Calculated properties

r2SCAN predicts that YRhTe [No. 216] has an electron effective mass of 0.14 m_e. r2SCAN gives Sc₂SbBi [No. 194] (+1.5% (0001) biaxial strain) a density of states N(E) averaged over approximately EF ± 0.2 eV of 0.186 states/eV per atom, an energy difference ΔE with respect to the unstrained lattice of 3.886 meV per atom and a half-trace of the in-plane stress tensor (compression negative) of 1.550 GPa. r2SCAN gives Cs2NaMoF6 [Fm-3m] a mean atomic volume of 17 Å³ per atom. GFN1-xTB (tight binding) gives Ge₆SiC [No. 156] (+1.5% (0001) biaxial strain) a density of states N(E) averaged over approximately EF ± 0.2 eV of 0.145 states/eV per atom, an energy difference ΔE with respect to the unstrained lattice of 5.303 meV per atom and a half-trace of the in-plane stress tensor (compression negative) of 2.527 GPa.